[HSE06 hybrid DFT] Li₃ClF₆ (space group C2/m): calculated Eg^dir = 4.56 eV, density ρ = 2.64 g/cc, energy relative to competing phases = 90 meV atom⁻¹